First-principles data

a-InGaZnO4 (cooling rate 270 K/ps), O atom (bonded to 3 In and 2 Zn; 3.64 Å from the defect) at interstitial H (charge +1; as a hydroxyl; nearest metals Zn at 2.4 Å, Zn at 2.5 Å, Ga at 2.6 Å, In at 2.8 Å and Zn at 2.8 Å); LAK on r²SCAN geometries (remark: such values missed their lab check; a learned potential made the glass; includes a lasting rearrangement of the glass); ¹⁷O NMR quadrupolar coupling parameter C_Q: 1.56 MHz